Computed values

Formula & Symmetry & Method & Result \\
\hline
W3MoTe2Se6 & P3m1 & r²SCAN+rVV10 & 11 component of the elastic stiffness tensor in Voigt notation 184 GPa; 12 component of the elastic stiffness tensor in Voigt notation 38.3 GPa; 13 component of the elastic stiffness tensor in Voigt notation 11.3 GPa; 33 component of the elastic stiffness tensor in Voigt notation 48.2 GPa; 44 component of the elastic stiffness tensor in Voigt notation 16.7 GPa; 14 component of the elastic stiffness tensor in Voigt notation 0.0 GPa \\
rhombohedral AgI$_{3}$Tl$_{2}$ & R-3 & r²SCAN+rVV10 & CBM effective mass 0.51 m_e \\
monoclinic BaFe$_{4}$O$_{7}$Y & P2$_{1}$ & r²SCAN+U & N$_{v}$ at 300 K 1.4e+21 cm⁻³; spacing between the uppermost valence band and the next one of like spin 0.00 eV; energy distance to the opposite-spin VBM 0.08 eV \\
trigonal AgIO$_{6}$Pt & P-31c & HSE06 hybrid DFT & theoretical direct band gap 2.16 eV; theoretical electronic band gap E$_{g}$ with SOC included 2.10 eV; theoretical direct gap E$_{g}$,dir with spin-orbit coupling included 2.10 eV \\